DFT results

Cd3Zn3S2Se4 (P3m1) (-1.6% uniaxial strain along [1-100]) was studied in HSE06 hybrid DFT, where its mean transverse strain equals 0.505 %.